DFT results

Calculations on hexagonal ZnS (initialized in the wurtzite phase) with GGA-PBEsol yield a relative energy E_rel (reference: P63mc structure) of 2.16 meV atom⁻¹. With PET-OMAD-S (machine-learned potential), we obtain for SiC [P6_3/mmc, #194] a relative energy E_rel (reference: P63mc structure) of 725.6 meV atom⁻¹. With r2SCAN+D3(BJ), we obtain for SnS2 [Fd-3m] a relative energy E_rel (reference: P63mc structure) of 1.77 meV atom⁻¹. Calculations on MoN [P6_3mc, #186] (initialized in the wurtzite phase) with PW91 (remark: doubtful: it includes the strain energy of another functional's geometry) yield a relative energy E_rel (reference: P63mc structure) of 243.1 meV atom⁻¹.